PBEsol run on copper germanium selenide (P31m), Bi_Ge center, 1 in 6 finished: electronic density of states near the Fermi level (within about 0.4 eV) = 0.389 states/eV per atom
r²SCAN+rVV10 run on CuAl3 (P-3m1), Si substituting for Al (site 3 of 7), 2.08% Si finished: electronic density of states near the Fermi level (within about 0.4 eV) = 0.333 states/eV per atom
PET-OMAD-S (machine-learned potential) run on SnIr2La5 (Fmmm), neutral Va_La center (3-fold site), 32-atom cell, from the pure elements finished: E_form = 1.72 eV
r2SCAN run on Li2TaO3 (C2/m), neutral Li vacancy (site 3 of 3), 36-atom cell, from the pure elements finished: E_form = 2.02 eV
HSE06 run on orthorhombic germanium selenide, Re_Ge center, 1 in 16 finished: M_tot per cell = 1 Bohr magnetons, highest spin magnetic moment among all atomic sites = 1.033 Bohr magnetons
SevenNet-l3i5 (machine-learned potential) run on Al3V4 (I4/mmm) finished: lowest zone-centre optic mode frequency (negative when imaginary) = 87.16 cm^-1
r²SCAN+D3(BJ) run on InSbTe3 (Pnma), nanosheet, 3 layers finished: cleavage energy = 0.25 J m⁻²
PBEsol run on Pd7ScGe2(100) (I4/mmm), 6.0 Å film finished: vacuum work function = 4.62 eV
PBEsol+DMFT run on Au6Pd3Mn2 (C2/m) finished: largest long-lived d-shell local moment in the paramagnetic state = 3.991 Bohr magnetons, highest instantaneous on-site magnetic moment of the d electrons = 4.072 Bohr magnetons
HSE06 run on Ir3U (Pm-3m) finished: calculated band gap = 0.00 eV; vs measured: band gap 0 eV (AuCu3 type, a metal, no gap)
HSE06 run on SnCaBa, film, in (001) orientation,, about 10 Å thick, with Pd for the outermost Ba (remark: doubtful: this k-mesh is coarse for a metal) finished: vacuum work function = 3.31 eV
r²SCAN+D3(BJ) run on Ga2In2Se3Te (P3m1), neutral Va_Te center (site 1 of 2), 48-atom cell finished: average outward breathing displacement of the defect's nearest neighbours = -0.473 angstrom, displacement d_max of the most displaced host atom = 0.480 angstrom